First-principles data

Q: What does DD-RSH-CAM give for the $\mathrm{Ga_{Ge}}$ defect in SrGa$_{2}$Ge$_{2}$O$_{8}$ (P2$_{1}$/c, #14) (4e site (0.06, 0.08, 0.74))?
A: The (+1/0) defect level above the top of the valence band is 2.14 eV, the (+1/0) defect level below the bottom of the conduction band is 5.47 eV, the (0/-1) defect level above the top of the valence band is 3.37 eV and the (0/-1) defect level below the bottom of the conduction band is 4.23 eV.

Q: What does DFT-r2SCAN give for the (110) surface plane of gersdorffite (NiAsS) (P2$_{1}$3, #198) (terminated by S over Ni$_{2}$AsS)?
A: The average surface stress (f$_{xx}$ + f$_{yy}$)/2 (positive in tension) is 0.8 N/m.

Task: estimate the DD-RSH-CAM result for the $\mathrm{O_{P}}$ defect in BeP$_{2}$ (C2/c, #15) (frac. coords [0.17, 0.06, 0.92], Wyckoff symbol 8f).
Answer: (0/-1) defect level above the top of the valence band 0.95 eV and (0/-1) defect level below the bottom of the conduction band 0.63 eV

Q: What does r2SCAN+rVV10 with HSE06 band edges give for the $\mathrm{Mg_{In}}$ defect in In$_{2}$Se$_{3}$ (Cc, #9) (Wyckoff 4a (0, 0.08, 0), at the chemical potential limit that most favors the defect) (remark: further charges may be stable)?
A: The formation energy at the VBM for charge state -1 is 1.40 eV.